Calculations on orthorhombic Ge₂SnSiO₈ (Pmmm, #47) (+2% uniaxial strain along [001], other dimensions held) with optB86b-vdW yield a computed band gap of 1.51 eV.